| Compound | System | Functional | Remark | Oxygen-17 quadrupolar coupling C_Q [MHz] |
|---|---|---|---|---|
| non-crystalline InGaZnO₄ formed by cooling at 270 kelvin per picosecond | O atom (bonded to 2 In, 1 Ga and 1 Zn; 2.96 Å from the defect) at interstitial H (charge -1; as H on metal; nearest metals Zn at 1.7 Å, In at 1.8 Å, Zn at 2.9 Å, Ga at 3.2 Å and In at 3.4 Å) | HSE06 on r2SCAN geometries | such values missed their lab check; a learned potential made the glass; usually not the lowest form at this charge; includes a lasting rearrangement of the glass | 1.45 |